Relaxed structures from a DFT study of the etch step PF3(g) → F (on 1 Si) + PF2 (on 1 C) (PF3 breaking its P-F bond) on bare 4H-SiC(11-20)

They can include metastable forms and reference structures, such as a clean host or a free molecule. Learned potentials proposed many of the starting structures, and made any amorphous part.

A slab (C56F3PSi56), relaxed in r2SCAN+rVV10 with the first 48 atoms held:
116
Lattice="10.6518 0 0 0 10.0683 0 0 0 27.5" pbc="T T F"
C 5.323 3.176 6
C 10.648 3.176 6
C 0.009 8.21 6
C 5.334 8.21 6
C 3.58 0.685 6.093
C 8.906 0.686 6.093
C 1.751 5.72 6.093
C 7.077 5.72 6.093
Si 0.177 4.915 6.233
Si 5.503 4.915 6.233
Si 5.154 9.95 6.233
Si 10.48 9.95 6.233
Si 3.742 2.418 6.278
Si 9.068 2.418 6.278
Si 1.589 7.452 6.278
Si 6.915 7.453 6.278
Si 2.654 0.008 7.532
Si 7.98 0.009 7.532
C 0.896 0.635 7.545
C 6.222 0.635 7.545
Si 0.884 2.519 7.497
Si 6.21 2.519 7.497
Si 2.677 5.043 7.533
Si 8.003 5.043 7.533
C 4.435 5.669 7.545
C 9.761 5.669 7.545
Si 4.447 7.553 7.497
Si 9.773 7.553 7.497
C 2.646 3.164 7.559
C 7.971 3.164 7.559
C 2.685 8.198 7.559
C 8.011 8.198 7.559
C 3.536 0.614 9.109
C 8.862 0.615 9.109
Si 3.553 2.506 9.117
Si 8.879 2.507 9.117
C 0.009 3.133 9.095
C 5.335 3.133 9.095
Si 0.018 5.021 9.114
Si 5.344 5.021 9.114
C 1.795 5.648 9.109
C 7.121 5.649 9.109
Si 1.778 7.54 9.117
Si 7.104 7.542 9.118
C 5.322 8.167 9.095
C 10.648 8.167 9.095
Si 5.313 10.055 9.114
Si 10.639 10.055 9.114
C 0.887 0.616 10.644
C 6.21 0.616 10.647
Si 0.883 2.51 10.645
Si 6.21 2.505 10.648
C 2.661 3.143 10.646
Si 2.667 5.029 10.643
Si 7.995 5.031 10.643
C 4.444 5.652 10.64
C 9.77 5.651 10.645
Si 9.774 7.548 10.645
Si 4.449 7.551 10.643
C 2.671 8.177 10.643
C 7.998 8.178 10.645
Si 2.665 10.063 10.645
Si 7.987 10.066 10.645
C 7.985 3.143 10.651
C 3.543 0.613 12.174
C 8.864 0.611 12.18
Si 3.547 2.497 12.175
Si 8.881 2.499 12.179
C 0.009 3.132 12.198
C 5.325 3.14 12.216
Si 0.014 5.021 12.176
Si 5.347 5.028 12.161
C 1.789 5.649 12.174
C 7.12 5.649 12.177
Si 1.777 7.544 12.171
Si 7.104 7.546 12.175
C 5.325 8.171 12.183
C 10.647 8.166 12.194
Si 5.322 10.06 12.197
Si 10.642 10.055 12.178
C 0.914 0.633 13.741
C 2.652 3.17 13.725
C 7.965 3.16 13.749
Si 2.663 5.048 13.746
C 4.419 5.674 13.704
C 9.757 5.667 13.748
C 2.69 8.197 13.722
C 8.009 8.195 13.74
Si 2.677 0.009 13.755
Si 7.971 0.009 13.76
C 6.207 0.618 13.755
Si 0.884 2.515 13.794
Si 6.223 2.481 13.756
Si 7.999 5.041 13.752
Si 4.457 7.573 13.779
Si 9.772 7.553 13.796
Si 9.081 2.415 15.027
Si 5.468 5.039 15.036
Si 1.602 7.454 15.008
Si 6.902 7.454 15.024
Si 10.498 9.945 15.049
Si 3.649 2.395 15.059
Si 0.181 4.919 15.06
C 3.622 0.675 15.166
C 8.932 0.687 15.173
C 1.758 5.719 15.193
C 7.085 5.709 15.2
C 0.006 3.181 15.29
C 0.019 8.206 15.286
C 5.317 8.182 15.269
Si 5.272 9.982 15.283
C 5.28 3.236 15.36
F 6.093 0.476 16.551
P 6.004 3.076 17.069
F 5.513 4.555 17.546
F 4.812 2.335 17.806

A slab (C56F3PSi56), relaxed in r2SCAN+rVV10 with the first 48 atoms held:
116
Lattice="10.6518 0 0 0 10.0683 0 0 0 27.5" pbc="T T F"
C 5.323 3.176 6
C 10.648 3.176 6
C 0.009 8.21 6
C 5.334 8.21 6
C 3.58 0.685 6.093
C 8.906 0.686 6.093
C 1.751 5.72 6.093
C 7.077 5.72 6.093
Si 0.177 4.915 6.233
Si 5.503 4.915 6.233
Si 5.154 9.95 6.233
Si 10.48 9.95 6.233
Si 3.742 2.418 6.278
Si 9.068 2.418 6.278
Si 1.589 7.452 6.278
Si 6.915 7.453 6.278
Si 2.654 0.008 7.532
Si 7.98 0.009 7.532
C 0.896 0.635 7.545
C 6.222 0.635 7.545
Si 0.884 2.519 7.497
Si 6.21 2.519 7.497
Si 2.677 5.043 7.533
Si 8.003 5.043 7.533
C 4.435 5.669 7.545
C 9.761 5.669 7.545
Si 4.447 7.553 7.497
Si 9.773 7.553 7.497
C 2.646 3.164 7.559
C 7.971 3.164 7.559
C 2.685 8.198 7.559
C 8.011 8.198 7.559
C 3.536 0.614 9.109
C 8.862 0.615 9.109
Si 3.553 2.506 9.117
Si 8.879 2.507 9.117
C 0.009 3.133 9.095
C 5.335 3.133 9.095
Si 0.018 5.021 9.114
Si 5.344 5.021 9.114
C 1.795 5.648 9.109
C 7.121 5.649 9.109
Si 1.778 7.54 9.117
Si 7.104 7.542 9.118
C 5.322 8.167 9.095
C 10.648 8.167 9.095
Si 5.313 10.055 9.114
Si 10.639 10.055 9.114
C 0.885 0.617 10.646
C 6.212 0.617 10.644
Si 0.881 2.511 10.646
Si 6.211 2.511 10.642
C 2.659 3.143 10.644
C 7.988 3.142 10.647
Si 2.668 5.029 10.644
Si 7.996 5.029 10.644
C 4.445 5.652 10.643
C 9.772 5.652 10.645
Si 4.448 7.547 10.644
Si 9.775 7.547 10.645
C 2.671 8.177 10.645
C 7.998 8.179 10.646
Si 2.661 10.065 10.646
Si 7.991 10.066 10.648
C 3.534 0.614 12.182
C 8.862 0.612 12.187
Si 3.552 2.506 12.171
Si 8.878 2.506 12.181
C 0.009 3.133 12.194
C 5.333 3.132 12.189
Si 0.019 5.02 12.174
Si 5.345 5.02 12.169
C 1.797 5.648 12.181
C 7.119 5.651 12.181
Si 1.778 7.541 12.173
Si 7.104 7.544 12.173
C 5.321 8.167 12.194
C 10.649 8.168 12.194
Si 5.312 10.055 12.173
Si 10.638 10.057 12.18
C 6.223 0.632 13.74
C 2.649 3.161 13.733
C 7.973 3.159 13.725
Si 8.006 5.034 13.747
C 4.438 5.668 13.74
C 9.761 5.669 13.744
C 2.686 8.198 13.734
C 8.012 8.194 13.739
Si 2.651 0.008 13.762
Si 7.987 0.014 13.776
C 0.893 0.635 13.753
Si 0.88 2.519 13.795
Si 6.215 2.517 13.777
Si 2.678 5.042 13.757
Si 4.447 7.552 13.79
Si 9.776 7.552 13.793
Si 3.747 2.412 15.01
Si 0.186 4.91 15.048
Si 5.501 4.911 15.043
Si 6.926 7.439 15.018
Si 1.582 7.457 15.012
Si 9.005 2.46 15.1
Si 5.162 9.941 15.05
Si 10.458 9.964 15.063
C 3.59 0.68 15.199
C 8.886 0.69 15.228
C 1.754 5.723 15.196
C 7.091 5.693 15.222
C 5.331 3.172 15.286
C 10.643 3.174 15.277
C 0.004 8.217 15.287
C 5.345 8.198 15.287
P 8.254 3.458 17.221
F 9.059 4.729 17.604
F 6.908 3.764 17.913
F 8.83 2.468 18.266

A slab (C56F3PSi56), relaxed in r2SCAN+rVV10 with the first 48 atoms held:
116
Lattice="10.6518 0 0 0 10.0683 0 0 0 27.5" pbc="T T F"
C 5.323 3.176 6
C 10.648 3.176 6
C 0.009 8.21 6
C 5.334 8.21 6
C 3.58 0.685 6.093
C 8.906 0.686 6.093
C 1.751 5.72 6.093
C 7.077 5.72 6.093
Si 0.177 4.915 6.233
Si 5.503 4.915 6.233
Si 5.154 9.95 6.233
Si 10.48 9.95 6.233
Si 3.742 2.418 6.278
Si 9.068 2.418 6.278
Si 1.589 7.452 6.278
Si 6.915 7.453 6.278
Si 2.654 0.008 7.532
Si 7.98 0.009 7.532
C 0.896 0.635 7.545
C 6.222 0.635 7.545
Si 0.884 2.519 7.497
Si 6.21 2.519 7.497
Si 2.677 5.043 7.533
Si 8.003 5.043 7.533
C 4.435 5.669 7.545
C 9.761 5.669 7.545
Si 4.447 7.553 7.497
Si 9.773 7.553 7.497
C 2.646 3.164 7.559
C 7.971 3.164 7.559
C 2.685 8.198 7.559
C 8.011 8.198 7.559
C 3.536 0.614 9.109
C 8.862 0.615 9.109
Si 3.553 2.506 9.117
Si 8.879 2.507 9.117
C 0.009 3.133 9.095
C 5.335 3.133 9.095
Si 0.018 5.021 9.114
Si 5.344 5.021 9.114
C 1.795 5.648 9.109
C 7.121 5.649 9.109
Si 1.778 7.54 9.117
Si 7.104 7.542 9.118
C 5.322 8.167 9.095
C 10.648 8.167 9.095
Si 5.313 10.055 9.114
Si 10.639 10.055 9.114
C 0.886 0.617 10.643
C 6.212 0.618 10.644
Si 0.883 2.512 10.644
Si 6.208 2.513 10.645
C 2.66 3.143 10.645
C 7.985 3.144 10.645
Si 2.67 5.03 10.645
Si 7.993 5.032 10.648
C 4.446 5.651 10.646
C 9.771 5.651 10.644
Si 4.45 7.545 10.646
Si 9.772 7.546 10.643
C 2.672 8.177 10.645
C 7.995 8.177 10.648
Si 2.663 10.064 10.644
Si 7.988 10.063 10.644
C 3.536 0.614 12.18
C 8.863 0.614 12.18
Si 3.554 2.507 12.173
Si 8.879 2.508 12.172
C 0.009 3.133 12.193
C 5.335 3.134 12.194
Si 0.019 5.021 12.174
Si 5.345 5.023 12.179
C 1.797 5.647 12.182
C 7.121 5.647 12.186
Si 1.779 7.539 12.171
Si 7.105 7.541 12.183
C 5.322 8.167 12.196
C 10.65 8.167 12.19
Si 5.313 10.054 12.173
Si 10.639 10.055 12.17
C 0.896 0.635 13.74
C 6.223 0.634 13.741
C 2.646 3.164 13.734
C 7.971 3.16 13.733
C 9.759 5.667 13.74
C 2.682 8.196 13.732
C 8.01 8.192 13.733
Si 2.654 0.007 13.756
Si 7.979 0.002 13.752
Si 0.885 2.518 13.79
Si 6.209 2.517 13.791
Si 2.68 5.043 13.761
Si 7.996 5.044 13.771
C 4.438 5.67 13.752
Si 4.448 7.553 13.795
Si 9.77 7.551 13.78
Si 3.747 2.418 15.011
Si 9.062 2.413 15.013
Si 0.171 4.91 15.05
Si 1.584 7.45 15.01
Si 5.149 9.945 15.047
Si 10.481 9.951 15.044
Si 5.522 4.92 15.057
Si 6.973 7.481 15.096
C 3.579 0.685 15.196
C 8.9 0.673 15.209
C 1.742 5.718 15.197
C 7.094 5.708 15.223
C 5.326 3.176 15.286
C 10.643 3.169 15.288
C 0.001 8.212 15.286
C 5.342 8.208 15.278
P 7.682 8.101 17.297
F 7.339 9.506 17.841
F 9.043 7.843 17.97
F 6.783 7.238 18.209

A slab (C56F3PSi56), relaxed in r2SCAN+rVV10 with the first 48 atoms held:
116
Lattice="10.6518 0 0 0 10.0683 0 0 0 25" pbc="T T F"
C 5.323 3.176 6
C 10.648 3.176 6
C 0.009 8.21 6
C 5.334 8.21 6
C 3.58 0.685 6.093
C 8.906 0.686 6.093
C 1.751 5.72 6.093
C 7.077 5.72 6.093
Si 0.177 4.915 6.233
Si 5.503 4.915 6.233
Si 5.154 9.95 6.233
Si 10.48 9.95 6.233
Si 3.742 2.418 6.278
Si 9.068 2.418 6.278
Si 1.589 7.452 6.278
Si 6.915 7.453 6.278
Si 2.654 0.008 7.533
Si 7.98 0.009 7.532
C 0.896 0.635 7.545
C 6.222 0.635 7.545
Si 0.884 2.519 7.497
Si 6.21 2.519 7.497
Si 2.677 5.043 7.533
Si 8.003 5.043 7.533
C 4.435 5.669 7.545
C 9.761 5.669 7.545
Si 4.447 7.553 7.497
Si 9.773 7.553 7.497
C 2.646 3.164 7.559
C 7.971 3.164 7.558
C 2.685 8.198 7.559
C 8.011 8.198 7.559
C 3.536 0.614 9.109
C 8.862 0.615 9.109
Si 3.553 2.506 9.117
Si 8.879 2.507 9.117
C 0.009 3.133 9.095
C 5.335 3.133 9.095
Si 0.018 5.021 9.114
Si 5.344 5.021 9.114
C 1.795 5.648 9.109
C 7.121 5.649 9.109
Si 1.778 7.54 9.117
Si 7.104 7.542 9.118
C 5.322 8.167 9.095
C 10.648 8.167 9.095
Si 5.313 10.055 9.114
Si 10.639 10.055 9.114
C 0.887 0.616 10.644
C 6.21 0.616 10.647
Si 0.883 2.51 10.645
Si 6.21 2.505 10.648
C 2.661 3.143 10.646
Si 2.667 5.029 10.643
Si 7.995 5.031 10.643
C 4.444 5.652 10.64
C 9.77 5.651 10.645
Si 9.774 7.548 10.645
Si 4.449 7.551 10.643
C 2.671 8.177 10.643
C 7.998 8.178 10.645
Si 2.665 10.063 10.645
Si 7.987 10.066 10.645
C 7.985 3.143 10.651
C 3.543 0.613 12.174
C 8.864 0.611 12.18
Si 3.547 2.497 12.175
Si 8.881 2.498 12.179
C 0.009 3.132 12.198
C 5.325 3.14 12.216
Si 0.014 5.021 12.176
Si 5.347 5.028 12.161
C 1.789 5.649 12.174
C 7.12 5.649 12.177
Si 1.777 7.544 12.171
Si 7.104 7.546 12.175
C 5.325 8.171 12.183
C 10.647 8.166 12.194
Si 5.322 10.06 12.197
Si 10.642 10.055 12.178
C 0.914 0.633 13.741
C 2.652 3.17 13.726
C 7.965 3.16 13.749
Si 2.663 5.048 13.746
C 4.419 5.674 13.704
C 9.757 5.667 13.748
C 2.69 8.197 13.722
C 8.009 8.195 13.74
Si 2.677 0.009 13.755
Si 7.971 0.009 13.76
C 6.207 0.618 13.755
Si 0.884 2.515 13.794
Si 6.223 2.481 13.756
Si 7.999 5.041 13.752
Si 4.457 7.573 13.779
Si 9.772 7.553 13.796
Si 9.081 2.415 15.027
Si 5.468 5.039 15.036
Si 1.602 7.454 15.008
Si 6.902 7.454 15.024
Si 10.498 9.945 15.049
Si 3.649 2.395 15.059
Si 0.181 4.919 15.06
C 3.622 0.675 15.166
C 8.932 0.687 15.173
C 1.758 5.719 15.193
C 7.085 5.709 15.2
C 0.006 3.181 15.29
C 0.019 8.206 15.286
C 5.317 8.182 15.269
Si 5.272 9.982 15.283
C 5.28 3.236 15.36
F 6.093 0.476 16.551
P 6.004 3.076 17.069
F 5.512 4.554 17.546
F 4.811 2.335 17.806

A slab (C56F3PSi56), relaxed in r2SCAN+rVV10 with the first 48 atoms held:
116
Lattice="10.6518 0 0 0 10.0683 0 0 0 25" pbc="T T F"
C 5.323 3.176 6
C 10.648 3.176 6
C 0.009 8.21 6
C 5.334 8.21 6
C 3.58 0.685 6.093
C 8.906 0.686 6.093
C 1.751 5.72 6.093
C 7.077 5.72 6.093
Si 0.177 4.915 6.233
Si 5.503 4.915 6.233
Si 5.154 9.95 6.233
Si 10.48 9.95 6.233
Si 3.742 2.418 6.278
Si 9.068 2.418 6.278
Si 1.589 7.452 6.278
Si 6.915 7.453 6.278
Si 2.654 0.008 7.533
Si 7.98 0.009 7.532
C 0.896 0.635 7.545
C 6.222 0.635 7.545
Si 0.884 2.519 7.497
Si 6.21 2.519 7.497
Si 2.677 5.043 7.533
Si 8.003 5.043 7.533
C 4.435 5.669 7.545
C 9.761 5.669 7.545
Si 4.447 7.553 7.497
Si 9.773 7.553 7.497
C 2.646 3.164 7.559
C 7.971 3.164 7.558
C 2.685 8.198 7.559
C 8.011 8.198 7.559
C 3.536 0.614 9.109
C 8.862 0.615 9.109
Si 3.553 2.506 9.117
Si 8.879 2.507 9.117
C 0.009 3.133 9.095
C 5.335 3.133 9.095
Si 0.018 5.021 9.114
Si 5.344 5.021 9.114
C 1.795 5.648 9.109
C 7.121 5.649 9.109
Si 1.778 7.54 9.117
Si 7.104 7.542 9.118
C 5.322 8.167 9.095
C 10.648 8.167 9.095
Si 5.313 10.055 9.114
Si 10.639 10.055 9.114
C 0.885 0.617 10.646
C 6.212 0.617 10.644
Si 0.881 2.511 10.646
Si 6.211 2.511 10.642
C 2.659 3.143 10.644
C 7.988 3.142 10.647
Si 2.668 5.029 10.644
Si 7.996 5.029 10.644
C 4.445 5.652 10.643
C 9.772 5.652 10.645
Si 4.448 7.547 10.644
Si 9.775 7.547 10.645
C 2.671 8.178 10.645
C 7.998 8.179 10.646
Si 2.661 10.065 10.646
Si 7.991 10.066 10.649
C 3.534 0.614 12.182
C 8.862 0.612 12.187
Si 3.552 2.506 12.171
Si 8.878 2.506 12.181
C 0.009 3.133 12.194
C 5.333 3.133 12.189
Si 0.019 5.02 12.174
Si 5.345 5.02 12.169
C 1.797 5.648 12.181
C 7.119 5.651 12.181
Si 1.778 7.541 12.173
Si 7.104 7.544 12.174
C 5.321 8.167 12.194
C 10.649 8.168 12.194
Si 5.312 10.055 12.173
Si 10.638 10.057 12.18
C 6.223 0.632 13.74
C 2.649 3.161 13.733
C 7.973 3.159 13.724
Si 8.006 5.034 13.747
C 4.438 5.668 13.74
C 9.761 5.669 13.744
C 2.686 8.198 13.734
C 8.012 8.194 13.739
Si 2.651 0.008 13.762
Si 7.987 0.014 13.776
C 0.893 0.636 13.754
Si 0.88 2.519 13.795
Si 6.215 2.517 13.777
Si 2.678 5.042 13.757
Si 4.447 7.552 13.79
Si 9.776 7.553 13.793
Si 3.747 2.412 15.01
Si 0.186 4.911 15.048
Si 5.501 4.911 15.042
Si 6.926 7.439 15.018
Si 1.582 7.457 15.012
Si 9.004 2.461 15.101
Si 5.162 9.941 15.05
Si 10.457 9.964 15.063
C 3.59 0.68 15.199
C 8.886 0.69 15.228
C 1.754 5.724 15.195
C 7.091 5.693 15.222
C 5.331 3.172 15.286
C 10.643 3.175 15.277
C 0.004 8.217 15.287
C 5.345 8.198 15.287
P 8.251 3.466 17.219
F 9.06 4.735 17.6
F 6.907 3.775 17.911
F 8.826 2.476 18.266

A slab (C56F3PSi56), relaxed in r2SCAN+rVV10 with the first 48 atoms held:
116
Lattice="10.6518 0 0 0 10.0683 0 0 0 25" pbc="T T F"
C 5.323 3.176 6
C 10.648 3.176 6
C 0.009 8.21 6
C 5.334 8.21 6
C 3.58 0.685 6.093
C 8.906 0.686 6.093
C 1.751 5.72 6.093
C 7.077 5.72 6.093
Si 0.177 4.915 6.233
Si 5.503 4.915 6.233
Si 5.154 9.95 6.233
Si 10.48 9.95 6.233
Si 3.742 2.418 6.278
Si 9.068 2.418 6.278
Si 1.589 7.452 6.278
Si 6.915 7.453 6.278
Si 2.654 0.008 7.533
Si 7.98 0.009 7.532
C 0.896 0.635 7.545
C 6.222 0.635 7.545
Si 0.884 2.519 7.497
Si 6.21 2.519 7.497
Si 2.677 5.043 7.533
Si 8.003 5.043 7.533
C 4.435 5.669 7.545
C 9.761 5.669 7.545
Si 4.447 7.553 7.497
Si 9.773 7.553 7.497
C 2.646 3.164 7.559
C 7.971 3.164 7.558
C 2.685 8.198 7.559
C 8.011 8.198 7.559
C 3.536 0.614 9.109
C 8.862 0.615 9.109
Si 3.553 2.506 9.117
Si 8.879 2.507 9.117
C 0.009 3.133 9.095
C 5.335 3.133 9.095
Si 0.018 5.021 9.114
Si 5.344 5.021 9.114
C 1.795 5.648 9.109
C 7.121 5.649 9.109
Si 1.778 7.54 9.117
Si 7.104 7.542 9.118
C 5.322 8.167 9.095
C 10.648 8.167 9.095
Si 5.313 10.055 9.114
Si 10.639 10.055 9.114
C 0.886 0.617 10.643
C 6.212 0.618 10.644
Si 0.883 2.512 10.644
Si 6.208 2.513 10.645
C 2.66 3.143 10.645
C 7.985 3.144 10.645
Si 2.67 5.03 10.646
Si 7.993 5.032 10.648
C 4.446 5.651 10.646
C 9.771 5.651 10.644
Si 4.45 7.545 10.646
Si 9.772 7.546 10.643
C 2.672 8.177 10.645
C 7.995 8.177 10.648
Si 2.663 10.064 10.644
Si 7.988 10.063 10.644
C 3.536 0.614 12.18
C 8.863 0.615 12.181
Si 3.554 2.507 12.173
Si 8.879 2.508 12.172
C 0.009 3.133 12.193
C 5.335 3.134 12.194
Si 0.019 5.021 12.174
Si 5.345 5.023 12.179
C 1.797 5.647 12.182
C 7.121 5.648 12.186
Si 1.779 7.54 12.171
Si 7.105 7.541 12.183
C 5.322 8.167 12.196
C 10.65 8.167 12.19
Si 5.313 10.054 12.173
Si 10.638 10.055 12.17
C 0.896 0.635 13.74
C 6.223 0.634 13.741
C 2.646 3.164 13.734
C 7.971 3.16 13.733
C 9.759 5.667 13.74
C 2.682 8.196 13.732
C 8.01 8.192 13.733
Si 2.654 0.008 13.756
Si 7.979 0.002 13.752
Si 0.885 2.519 13.79
Si 6.209 2.517 13.791
Si 2.68 5.043 13.761
Si 7.996 5.045 13.771
C 4.438 5.67 13.752
Si 4.448 7.553 13.795
Si 9.77 7.552 13.78
Si 3.747 2.418 15.011
Si 9.062 2.413 15.013
Si 0.171 4.91 15.05
Si 1.584 7.45 15.01
Si 5.149 9.945 15.047
Si 10.481 9.951 15.044
Si 5.522 4.92 15.057
Si 6.973 7.481 15.096
C 3.579 0.685 15.196
C 8.9 0.673 15.209
C 1.742 5.718 15.197
C 7.094 5.708 15.223
C 5.326 3.176 15.286
C 10.643 3.169 15.288
C 0.001 8.212 15.286
C 5.342 8.208 15.278
P 7.68 8.101 17.298
F 7.337 9.507 17.841
F 9.041 7.844 17.97
F 6.781 7.238 18.209
